compound & symmetry & case & theory & remark & result \\
\hline
intermetallic Mo$_7$Ni$_3$ & C2/m, monoclinic & - & PBEsol+DMFT & - & maximum dynamically screened moment of a d shell in the paramagnetic state 0.096 Bohr magnetons; max. instantaneous d moment 1.760 Bohr magnetons; quasiparticle mass renormalization 1.191 \\
Mo$_2$ZnO$_4$ (molybdenum zinc oxide) & Fd$\bar{3}$m, cubic & under uniaxial strain of -1.5% in the [110] direction & PBEsol+DMFT & - & maximum dynamically screened moment of a d shell in the paramagnetic state 0.517 Bohr magnetons; max. instantaneous d moment 1.804 Bohr magnetons; quasiparticle mass renormalization 1.541 \\
La5TiSe4 & I4/m & - & PBEsol+DMFT & - & maximum dynamically screened moment of a d shell in the paramagnetic state 1.642 Bohr magnetons; max. instantaneous d moment 2.125 Bohr magnetons; quasiparticle mass renormalization 2.287 \\
intermetallic TiPdPb & F$\bar{4}$3m, cubic & - & PBEsol+DMFT & - & maximum dynamically screened moment of a d shell in the paramagnetic state 0.016 Bohr magnetons; max. instantaneous d moment 1.648 Bohr magnetons \\
intermetallic Fe$_5$RuPd$_4$ & Cmmm, orthorhombic & - & PBEsol+DMFT & - & maximum dynamically screened moment of a d shell in the paramagnetic state 2.662 Bohr magnetons; max. instantaneous d moment 2.844 Bohr magnetons \\
Ti2Br3ClI2 & Pm & - & PBEsol+DMFT & - & maximum dynamically screened moment of a d shell in the paramagnetic state 0.599 Bohr magnetons; max. instantaneous d moment 1.482 Bohr magnetons; quasiparticle mass renormalization 1.701 \\
half-Heusler GePtTi & F$\bar{4}$3m, cubic & under uniaxial strain of -0.75% in the [110] direction & PBEsol+DMFT & - & maximum dynamically screened moment of a d shell in the paramagnetic state 0.000 Bohr magnetons; max. instantaneous d moment 1.573 Bohr magnetons \\
Mo$_3$Se$_4$Te$_2$ & P3m1, trigonal & - & PBEsol+DMFT & - & maximum dynamically screened moment of a d shell in the paramagnetic state 0.078 Bohr magnetons; max. instantaneous d moment 1.766 Bohr magnetons \\
MoZn4Cd2 & I4/mmm & - & PBEsol+DMFT & - & maximum dynamically screened moment of a d shell in the paramagnetic state 0.364 Bohr magnetons; max. instantaneous d moment 1.748 Bohr magnetons; quasiparticle mass renormalization 1.242 \\
Cr$_2$Cu$_3$Ge (chromium copper germanide) & P6$_3$/mmc, hexagonal & - & PBEsol+DMFT & not the ground state & maximum dynamically screened moment of a d shell in the paramagnetic state 4.251 Bohr magnetons; max. instantaneous d moment 4.351 Bohr magnetons \\
intermetallic Mn$_5$Ga & Cmmm, orthorhombic & +0.5% biaxial strain parallel to (001) & PBEsol+DMFT & - & maximum dynamically screened moment of a d shell in the paramagnetic state 2.802 Bohr magnetons; max. instantaneous d moment 3.142 Bohr magnetons \\
BaYTi$_2$O$_6$ (barium yttrium titanium oxide) & P4/mmm, tetragonal & - & PBEsol+DMFT & - & maximum dynamically screened moment of a d shell in the paramagnetic state 0.178 Bohr magnetons; max. instantaneous d moment 1.258 Bohr magnetons; quasiparticle mass renormalization 1.369 \\